With r2SCAN+rVV10, we obtain for the etch step SF6(g) → 3 F (each on 1 W) + SF3 (near the surface, with no covalent bond to it), where the SF3 is held as a cation (SF6 breaking its S-F bond) on bare WC(0001), ending in W (0.88 nm² cell) a F-S distance at the transition state (a bond that the reaction breaks) of 1.68 Å and a lower bound on the transition state's imaginary frequency of 316 cm-1. With PBEsol ΔSCF on r2SCAN+rVV10 geometries, we obtain for a Br atom (bonded to Ti; one of 4 alike) of intact adsorbed TiBr4 on (101) face of alpha-cristobalite SiO2 carrying 4.9 hydroxyls per square nanometre as single silanols (adsorbed at an areal density of 0.61/nm²) (remark: its lab check passed, but had no case like this) a core-level Br 3d5/2 binding energy (from the vacuum level of the adsorbate-free surface, calibrated to one measured line) of 74.91 eV.